Computed values

Within PBE, orthorhombic FeCoPdNi (space group Pmmm) is found to have a volume of 12 Å³/atom.

Within PBEsol, monoclinic ordered Sc0.875In0.125N (space group C2/m) (remark: doubtful: the gap is so narrow that the bands may be inverted) is found to have a mean electron mass of 0.31 m_e.

Within r2SCAN, TiNiSi4 (space group Amm2) (at 2.5 GPa) (remark: doubtful: the average over energy may be far from the value at the Fermi level itself, and can even change the other way) is found to have a density of states within about 0.2 eV of the Fermi level of 0.511 states/eV per atom.

orthorhombic Fe2ZrWO8 (space group Amm2) was studied in PET-OMat-S (machine-learned potential) (remark: not the ground state; without LO-TO splitting), where its top optical phonon equals 899 cm-1.

Within PBE, rhombohedral ordered Ga0.2Al0.8Sb (space group R3m) (-0.75% biaxial strain in the (0001) plane) is found to have a hole mass (harmonic mean over directions) of 0.119 m_e, an energy relative to the unstrained cell of 1.206 meV/atom and a mean in-plane stress, positive in tension of -0.842 GPa.

alpha-Sn (+1% biaxial strain in the (001) plane, other dimensions held) was studied in LAK, where its density of states within about 0.2 eV of the Fermi level equals 0.044 states/eV per atom, its energy relative to the unstrained cell equals 1.992 meV/atom and its mean in-plane stress, positive in tension equals 0.785 GPa.

Within PBE, TiAgCoAl (space group P4mm) is found to have a volume of 15 Å³/atom.

tetragonal AgCuIn4 (space group I422) (-2% biaxial strain in the (110) plane) was studied in PBEsol (remark: doubtful), where its energy relative to the unstrained cell equals 4.456 meV/atom.

Within PET-OMat-S (machine-learned potential), orthorhombic Pd5IrGeSi2 (space group Amm2) is found to have a shear modulus (Hill average) of 47.02 GPa, a Young's modulus (Hill average) of 129.0 GPa, a Poisson's ratio (Hill average) of 0.372, a longitudinal speed of sound in a polycrystal of 4.666 km/s, a transverse speed of sound in a polycrystal of 2.107 km/s and an elastic Debye temperature of 287.7 K.

trigonal Ge2PbC3 (space group P3m1) was studied in PBEsol, where its density of states within about 0.2 eV of the Fermi level equals 0.171 states/eV per atom.

trigonal Zn3STe2 (space group P3m1) was studied in PBEsol, where its energy of formation equals -0.5 eV/atom.

Within MACE-MPA-0 (machine-learned potential), orthorhombic KScTi2O6 (space group Pmm2) is found to have an energy of formation of -3.1 eV/atom.